Calculated properties

At the r²SCAN level, KMgCuS2 (P2/c) (+1.5% shear strain between [001] and [010]) shows a mean distance to the nearest neighbour of 2.427 Å, a shortest distance from Cu to its first shell of neighbours of 2.133 Å and a longest distance from Cu to its first shell of neighbours of 2.135 Å.
According to r²SCAN, orthorhombic GaLuCaSi (Amm2, #38) (at the lattice parameters of CaLaGaSi) has a mean distance to the nearest neighbour of 2.867 Å and a mean distance from the Lu site to its 7 nearest neighbours of 3.165 Å.
At the r²SCAN level, Zn5S2Se2Te (R3m) (+3% biaxial strain in the (10-10) plane, other dimensions held) shows a mean distance to the nearest neighbour of 2.443 Å, a shortest distance from Zn to its first shell of neighbours of 2.370 Å and a longest distance from Zn to its first shell of neighbours of 2.709 Å.
According to r²SCAN, Sc2Ti3N4 (P-3m1) (on the lattice of Sc2Hf3N4) has a mean distance to the nearest neighbour of 2.207 Å and a mean distance from the Ti site to its first shell of neighbours of 2.183 Å.
At the HSE level, trigonal NiLiCsF6 (P312, #149) (at the lattice parameters of CsLiPdF6) shows a mean distance to the nearest neighbour of 1.957 Å and a mean distance from the Ni site to its 6 nearest neighbours of 1.776 Å.
According to r²SCAN, B11 CuTi ([100], [001] shear strain component = +4.5%) has a mean distance to the nearest neighbour of 2.537 Å, a shortest distance from Cu to its first shell of neighbours of 2.493 Å and a longest distance from Cu to its first shell of neighbours of 2.718 Å.
At the GGA-PBEsol level, rocksalt KCl (at the lattice parameters of TlCl) shows a mean distance to the nearest neighbour of 3.164 Å and a mean distance from the K site to its 6 nearest neighbours of 3.164 Å.
According to r²SCAN, PbCdSnSe3 (P3m1) (on the lattice of PbCdSnS3) has a mean distance to the nearest neighbour of 2.842 Å and a mean distance from the Se site to its 6 nearest neighbours of 2.878 Å.
At the HSE level, orthorhombic Al2PAsO8 (Cmmm, #65) ([001], [100] shear strain component = +2.4%) shows a mean distance to the nearest neighbour of 1.743 Å, a shortest distance from P to its first shell of neighbours of 1.686 Å and a longest distance from P to its first shell of neighbours of 1.734 Å.
At the r²SCAN level, rhombohedral Cd2Li2PAs (R3m, #160) (at the lattice parameters of Li2Cd2PSb) shows a mean distance to the nearest neighbour of 2.747 Å and a mean distance from the As site to its 8 nearest neighbours of 2.788 Å.
According to r²SCAN, cubic InScFr2I6 (Fm-3m, #225) (at the lattice parameters of Fr2YInI6) has a mean distance to the nearest neighbour of 3.284 Å and a mean distance from the Sc site to its 6 nearest neighbours of 2.921 Å.
At the r2SCAN+D3(BJ) level, skippenite (Bi2Se2Te) (+1.5% (0001) biaxial strain, out-of-plane dimension fixed) shows a mean distance to the nearest neighbour of 2.959 Å, a shortest distance from Bi to its first shell of neighbours of 2.885 Å and a longest distance from Bi to its first shell of neighbours of 3.252 Å.
According to r2SCAN+D3(BJ), CdI2-type TiTe2 ([1-100], [11-20] shear strain component = +4.5%) has a mean distance to the nearest neighbour of 2.742 Å, a shortest distance from Ti to its first shell of neighbours of 2.742 Å and a longest distance from Ti to its first shell of neighbours of 2.781 Å.
At the r²SCAN level, trigonal Co2CaO6 (P-31m, #162) ([11-20] axis strained uniaxially by +0.75%) (remark: doubtful: the cells may differ in a second way, such as a distortion that only some of them made, so their differences needn't come from the stated change) shows a mean distance to the nearest neighbour of 1.875 Å, a shortest distance from Co to its first shell of neighbours of 1.814 Å and a longest distance from Co to its first shell of neighbours of 1.827 Å.
According to HSE06+D3, hexagonal WSSe (P-6m2, #187) ([1-100], [0001] shear strain component = +2.4%) has a mean distance to the nearest neighbour of 2.452 Å, a shortest distance from S to its first shell of neighbours of 2.403 Å and a longest distance from S to its first shell of neighbours of 2.405 Å.
According to r²SCAN, ZrO2 (P42/nmc) (+2% uniaxial strain along [001], other dimensions held) has a mean distance to the nearest neighbour of 2.068 Å, a shortest distance from O to its first shell of neighbours of 2.068 Å and a longest distance from O to its first shell of neighbours of 2.068 Å.
According to HSE, monoclinic CaSr3Se8 (P2, #3) ([001] axis strained by +2.4%, remaining dimensions unchanged) has a mean distance to the nearest neighbour of 2.661 Å, a shortest distance from Se to its first shell of neighbours of 2.410 Å and a longest distance from Se to its first shell of neighbours of 2.416 Å.
At the r²SCAN level, cubic AlCaNaH6 (F-43m, #216) (at the lattice parameters of NaSrAlH6) shows a mean distance to the nearest neighbour of 1.935 Å and a mean distance from the Ca site to its 12 nearest neighbours of 2.615 Å.
At the r²SCAN level, orthorhombic Zn2CuMg (Cmmm, #65) (at the lattice parameters of MgAgZn2) shows a mean distance to the nearest neighbour of 2.818 Å and a mean distance from the Cu site to its 12 nearest neighbours of 2.854 Å.
At the r²SCAN level, PdMnO2 (R-3m) (on the lattice of PdCoO2) shows a mean distance to the nearest neighbour of 1.924 Å and a mean distance from the Mn site to its 6 nearest neighbours of 1.909 Å.
At the r²SCAN level, trigonal Ti3HfSi2C6 (P3m1, #156) (+1.5% (0001) biaxial strain, out-of-plane dimension fixed) shows a mean distance to the nearest neighbour of 1.989 Å, a shortest distance from Hf to its first shell of neighbours of 2.108 Å and a longest distance from Hf to its first shell of neighbours of 2.220 Å.
According to GGA-PBEsol, Sn4SSe2Te (P4mm) (on the lattice of Pb4SSe2Te) has a mean distance to the nearest neighbour of 2.852 Å and a mean distance from the Sn site to its first shell of neighbours of 3.064 Å.
At the r²SCAN level, InGaPSb (R3m) (on the lattice of InAlPSb) shows a mean distance to the nearest neighbour of 2.579 Å and a mean distance from the Ga site to its 4 nearest neighbours of 2.601 Å.
According to r²SCAN, Zr3Au (Pm-3n) (on the lattice of Ti3Au) has a mean distance to the nearest neighbour of 2.617 Å and a mean distance from the Zr site to its 14 nearest neighbours of 2.954 Å.
At the GGA-PBEsol level, tetragonal VLaO4 ([001] axis strained by +3%, remaining dimensions unchanged) shows a mean distance to the nearest neighbour of 1.846 Å, a shortest distance from V to its first shell of neighbours of 1.723 Å and a longest distance from V to its first shell of neighbours of 1.723 Å.
At the r²SCAN level, tetragonal Ga2Te5 (I4/m, #87) ([001] axis strained by +2.4%, remaining dimensions unchanged) shows a mean distance to the nearest neighbour of 2.718 Å, a shortest distance from Te to its first shell of neighbours of 2.664 Å and a longest distance from Te to its first shell of neighbours of 3.042 Å.
According to r²SCAN, MgLaZn2Cd (I-4m2) (on the lattice of MgLaZn2In) has a mean distance to the nearest neighbour of 2.752 Å and a mean distance from the Cd site to its 4 nearest neighbours of 2.758 Å.
According to r²SCAN, monoclinic AgAu2Cu2 (C2/c, #15) (+1.5% (001) biaxial strain, out-of-plane dimension fixed) has a mean distance to the nearest neighbour of 2.706 Å, a shortest distance from Ag to its first shell of neighbours of 2.734 Å and a longest distance from Ag to its first shell of neighbours of 2.904 Å.
At the r²SCAN level, hexagonal Zn6ScMg2 (P6/mmm, #191) (at the lattice parameters of Mg2TiZn6) shows a mean distance to the nearest neighbour of 2.623 Å and a mean distance from the Sc site to its 14 nearest neighbours of 2.899 Å.
At the r²SCAN level, hexagonal HgSrSi (P63/mmc, #194) ([0001] axis strained by +2.4%, remaining dimensions unchanged) shows a mean distance to the nearest neighbour of 2.883 Å, a shortest distance from Hg to its first shell of neighbours of 2.591 Å and a longest distance from Hg to its first shell of neighbours of 2.591 Å.
At the r²SCAN level, cubic ZnNiHfMg (F-43m, #216) (at the lattice parameters of MgHfPtZn) shows a mean distance to the nearest neighbour of 2.799 Å and a mean distance from the Ni site to its 8 nearest neighbours of 2.799 Å.
At the r²SCAN level, orthorhombic AlInY2 (Amm2, #38) (at the lattice parameters of Y2InSn) shows a mean distance to the nearest neighbour of 2.997 Å and a mean distance from the Al site to its 9 nearest neighbours of 3.148 Å.